DFT results

Li$_2$CuP$_2$ (No. 119)
functional: phonons alone in r2SCAN, at 300 K
electronic mean free path ℓ at room temperature calculated with r²SCAN: 14.8 nm

Ca$_2$RhPdH$_6$ (No. 225)
functional: phonons alone in r2SCAN, at 300 K
electronic mean free path ℓ at room temperature calculated with r²SCAN: 31.4 nm

Zr$_2$SnB$_2$ (No. 187)
functional: phonons alone in r2SCAN, at 300 K
electronic mean free path ℓ at room temperature calculated with r²SCAN: 19.7 nm

NaTl-type LiZn
functional: phonons alone in r2SCAN, at 300 K
electronic mean free path ℓ at room temperature calculated with r²SCAN: 11.9 nm